DFT results

H on N's site in Si2ON2 [Cmc21] (with the pure elements as reservoirs) was studied in r2SCAN with HSE06 band edges (remark: not checked against measurements), where its defect formation enthalpy with the Fermi energy at midgap equals 5.18 eV and its stable charge state q at midgap E_F equals 0.00 e.
Within rev-vdW-DF2 with HSE06 band edges, Sc at the C position in 4H-SiC (substitution at the 2b Wyckoff site, 4-fold coordinated by silicon, mean distance 1.88 Å, chemical potentials set to those of the pure elements) (remark: not converged with the cell's size; not checked against measurements) is found to have a defect formation enthalpy with the Fermi energy at midgap of 6.90 eV and a stable charge state q at midgap E_F of 1 e.